DFT results

Formula	Space group	Method	Magnetic-ion contribution to the states at the poorer edge of the DMFT gap (0 if there is no gap or a wide band sets it) [%]
Ti$_5$Si$_4$	P4$_1$2$_1$2, No. 92	r2SCAN+DMFT at 600 K with a fixed double counting	0.00